DFT results

Compound	Case	Method	Remark	Isotropic HFCC of ²⁹Si [MHz]	Axial spin-dipolar term b of the ²⁹Si A-tensor (A∥ = a_iso + 2b) [MHz]
silicon-I	Sb–vacancy pair (E center) (Sb_Si–V_Si), charge 0, spin 1/2, about Cs symmetry, nucleus: Si with 3 Si at 2.34 to 2.35 Å, with the most spin	DD-PBE0 on HSE06 geometries	the ground state is unsure; the isotropic part lacks core polarization	-273	-50.7
4H-silicon carbide	C-site O next to Si-site P (O_C–P_Si), 4H polytype, charge +2, spin 1/2, on the hexagonal site of C and the quasi-cubic site of Si, about Cs symmetry, nucleus: Si with 4 C at 1.87 to 1.92 Å, 3.09 Å from the atom with the most spin, mean of 2 alike	DD-PBE0 on HSE06 geometries	the isotropic part lacks core polarization	-12.3	-1.06